We ran HSE06+D3(BJ) on cubic aluminum antimonide (AlSb) in F-43m (under 0.5 GPa pressure) and found that its calculated minimum vertical band gap is 2.154 eV. In the lab, AlSb (zincblende, F-43m) at ambient pressure shows a smallest direct gap of 2.39 eV (0 K).